{"formula": "tin molybdenum sulfide (SnMoS4)", "case": "nanosheet, in-plane strain: +1.6%, biaxial", "xc": "LDA", "ionisation energy [eV]": 6.28}
{"formula": "tin sulfide (SnS2)", "case": "nanosheet", "xc": "MS2", "ionisation energy [eV]": 7.06}